Calculated properties

formula	space group	functional	remark	result
Mn2RuC6P6	P-31m	r2SCAN meta-GGA	not the ground state	calculated density 2.566 g/cm³; avg. NN distance rNN 1.764 Å; unit cell dimension a 7.192 Å; average distance from the P site to the atoms in its nearest-neighbour shell 1.604 Å
LaIrGe2Si	I4mm	r2SCAN meta-GGA	-	calculated density 8.656 g/cm³; avg. NN distance rNN 2.560 Å; unit cell dimension a 4.413 Å; unit-cell edge length c 9.938 Å; mean Ir-site bond distance (CN = 5) 2.441 Å
AlAgTi	P63/mmc, hexagonal	r2SCAN meta-GGA	-	calculated density 6.137 g/cm³; avg. NN distance rNN 2.673 Å; unit cell dimension a 4.459 Å; unit-cell edge length c 5.742 Å; mean Ag-site bond distance (CN = 11) 2.832 Å
FeTi4	I4/m, tetragonal	r2SCAN meta-GGA	-	calculated density 5.359 g/cm³; avg. NN distance rNN 2.551 Å; unit cell dimension a 7.148 Å; unit-cell edge length c 3.000 Å; mean Fe-site bond distance (CN = 8) 2.551 Å
Na2BeGeSe3S	P1	r2SCAN meta-GGA	-	calculated density 3.557 g/cm³; avg. NN distance rNN 2.345 Å; shortest Na–neighbor distance in the first coordination shell 2.755 Å
PbSnBaO3	Cc, monoclinic	r2SCAN meta-GGA	-	calculated density 6.563 g/cm³; avg. NN distance rNN 2.173 Å; unit cell dimension a 5.805 Å; length of lattice vector b 10.96 Å; unit-cell edge length c 8.137 Å; conventional unit cell angle β 90.62 °
Ga3PBi2	P3m1	r2SCAN meta-GGA	-	calculated density 6.532 g/cm³; avg. NN distance rNN 2.551 Å; unit cell dimension a 4.281 Å; unit-cell edge length c 10.54 Å; mean Bi-site bond distance (CN = 4) 2.694 Å
AlCuPdBa	R3m, rhombohedral	DFT (PBEsol)	-	calculated density 5.987 g/cm³; avg. NN distance rNN 2.700 Å; unit cell dimension a 4.331 Å; unit-cell edge length c 17.12 Å; mean Cu-site bond distance (CN = 6) 2.596 Å
Pt2IrGe	Fmmm	DFT (PBEsol)	-	calculated density 18.48 g/cm³; avg. NN distance rNN 2.532 Å; unit cell dimension a 7.538 Å; length of lattice vector b 7.799 Å; unit-cell edge length c 8.008 Å; mean Ir-site bond distance (CN = 2) 2.461 Å
ZrRhCo4	F-43m	r2SCAN meta-GGA	-	calculated density 9.214 g/cm³; avg. NN distance rNN 2.529 Å; unit cell dimension a 6.767 Å; mean Zr-site bond distance (CN = 16) 2.837 Å
AgBa2KBr6	R3, rhombohedral	r2SCAN meta-GGA	-	calculated density 3.900 g/cm³; avg. NN distance rNN 3.011 Å; unit cell dimension a 7.966 Å; unit-cell edge length c 20.94 Å; mean K-site bond distance (CN = 6) 3.237 Å
YBiSe2F2	Pm	r²SCAN+D3(BJ)	-	calculated density 6.751 g/cm³; avg. NN distance rNN 2.429 Å; avg. distance from Bi to its 3 NNs 2.580 Å; avg. distance from Y to its 3 NNs 2.217 Å